crystal	symmetry	experimental value	method	result
Mg3SiTe	Pmmm	-	DFT-LDA	density 2.940 g/cm^3; mean distance to the closest neighbouring atom 2.606 Å; unit cell dimension a 4.238 Å; lattice parameter b 4.889 Å; c-axis lattice parameter 6.231 Å; mean distance between the Mg site and its first-shell neighbors 2.819 Å
rock-salt TiN	Fm-3m	density = 5.43 g/cm³ (theoretical (fully dense) value), a = 4.239 Å (fcc metal lattice, 298 K)	DFT (PBE)	density 5.356 g/cm^3; mean distance to the closest neighbouring atom 2.125 Å; unit cell dimension a 4.249 Å; average N-site bond length (6 nearest neighbors) 2.125 Å
tetragonal BaCa₂PbS	P4/mmm	-	DFT (PBE)	density 4.297 g/cm^3; mean distance to the closest neighbouring atom 2.996 Å; unit cell dimension a 5.432 Å; c-axis lattice parameter 5.982 Å; average S-site bond length (6 nearest neighbors) 2.808 Å
tetragonal Ge₅HfN₈	I-4	-	DFT (PBEsol)	density 6.494 g/cm^3; mean distance to the closest neighbouring atom 1.857 Å; unit cell dimension a 6.956 Å; c-axis lattice parameter 6.909 Å; average Hf-site bond length (4 nearest neighbors) 1.998 Å